Computed values

ClO6PtRb in P312 was studied in DFT-PBEsol (remark: without LO-TO splitting), where its ω_max(Γ) equals 727 cm-1. CuTa3 in Pm-3n was studied in DFT (LDA), where its bulk modulus B equals 214 GPa. WPtNi in I4mm was studied in DFT-PBEsol, where its volume per atom equals 13.6 Å³ per atom. Within DFT (LDA), SiTeY2 in P4/mmm is found to have a DOS near E_F (about ±0.2 eV) of 0.269 states/eV per atom, a ⟨v_F⟩ of 5.009 10⁵ m/s, a VRH shear modulus G of 40.22 GPa, a VRH-averaged elastic modulus E of 102.8 GPa, an elastic constant C11 of 122.4 GPa and an elastic constant C12 of 88.67 GPa.